First-principles data

compound & symmetry & system & functional & first-shell Pb bond distance (max.) [Å] & lattice strain perpendicular to the (001) planes [%] \\
\hline
Pb3O4 & Pbam & -0.5% biaxial strain in the (001) plane & HSE06 & 3.175 & 0.165 \\